r2SCAN gives GaAs a r2SCAN high-frequency relative permittivity of 11.64. Measurements on it find an electronic permittivity of 10.9 (used at 9-11 um).

r2SCAN predicts that ZnGa₂SnP₄ (space group I4̄2m) has a r2SCAN high-frequency relative permittivity of 9.96.

r2SCAN gives Zn₄B₆O₁₂S (space group I4̄3m) a r2SCAN high-frequency relative permittivity of 3.26.

r2SCAN gives ordered Ga₀.₂₅Al₀.₇₅N (space group P4̄3m) a r2SCAN high-frequency relative permittivity of 4.53.

r2SCAN gives ZnGaAlO₄ (space group Imma) a r2SCAN high-frequency relative permittivity of 3.53.

r2SCAN predicts that CdZnS2 (space group I-42d) has a r2SCAN high-frequency relative permittivity of 5.49.

r2SCAN gives MgHgO2 (space group R-3m) a r2SCAN high-frequency relative permittivity of 4.89.

r2SCAN gives CaMg2P2 (space group P-3m1) a r2SCAN high-frequency relative permittivity of 7.00.